Simulation summary

The reaction C5H7O2* + H* → Hacac at a full inhibitor layer of acetylacetone (enol) (bound by Hacac + OH* → C5H7O2* + H2O; 2.8 per nm²) on native copper oxide modeled as Cu2O(100) with 5.6 bridging OH nm⁻² (1.43 nm² of surface per supercell) was studied in transition-state theory on r2SCAN+rVV10 (remark: this method missed its lab check on layers' densities and losses; the saddle may be that of another motion), where its Arrhenius activation energy of the forward reaction (250 °C) equals 1.86 eV, its log10 of the prefactor of the forward reaction in s⁻¹ (250 °C) equals 13.1, its log10 of the rate constant of the forward reaction in s⁻¹ (250 °C) equals -4.8 and its log10 of the reverse rate constant in s⁻¹ (250 °C) equals 11.8. The reaction C3H9OSi* + H* → C3H10OSi at a full inhibitor layer of (dimethylamino)trimethylsilane (bound by SiMe3(NMe2) + H* → SiC3H9* + C2H7N; 2.8 per nm²) on amorphous SiO2 surface with an OH density of 4.1 nm⁻² (1.45 nm² of surface per supercell) was studied in transition-state theory on r2SCAN+rVV10 (remark: this method missed its lab check on layers' densities and losses; a lower path may exist; an unconfirmed saddle; one patch of a glass that a learned potential made; the slab has a lower form; with estimated vibrations), where its Arrhenius activation energy of the forward reaction (250 °C) equals 1.53 eV, its log10 of the prefactor of the forward reaction in s⁻¹ (250 °C) equals 13.5, its log10 of the rate constant of the forward reaction in s⁻¹ (250 °C) equals -1.3 and its log10 of the reverse rate constant in s⁻¹ (250 °C) equals 11.4.